| Crystal | Case | Method | Remark | log10(kf/s⁻¹) at 200 °C | log10(kf/s⁻¹) at 300 °C | log10(kf/s⁻¹) at 400 °C | log10 kb (s⁻¹ per site, unit coverages) at 300 °C |
|---|---|---|---|---|---|---|---|
| Rh(acac)(CO)(a) → Rh(acac)(a) + CO(a) at Rh(100) | acac: acetylacetonate | harmonic transition-state theory on rev-vdW-DF2 | this method missed its lab check on barriers | 7.9 | 8.8 | 9.4 | 9.7 |